Simulation summary

Calculations on an O atom (bonded to 1 In, 1 Ga and 1 Zn; 3.73 Å from the defect) at an O vacancy holding one H (charge +1; as H on metal; the missing O was bonded to 2 Ga and 1 Zn; nearest metals Ga at 1.9 Å, Zn at 2.7 Å, Ga at 3.1 Å, Zn at 3.2 Å and Ga at 3.3 Å) in low-density amorphous structure of InGaZnO4 at 5.24 grams per cubic centimetre with r²SCAN (remark: such values missed their lab check; a learned potential made the glass) yield a ¹⁷O QCC (C_Q) of 5.22 MHz and an EFG tensor asymmetry of 0.77.